Calculated properties

the gas-phase reaction Zr(vinyl)Cl3 → ZrCl3 + vinyl by PBE0-D3(BJ) (remark: not checked against measurements) -> bond dissociation enthalpy at 298 K 321.6 kJ/mol, reaction entropy at 298 K and 1 bar 165 J/(mol K)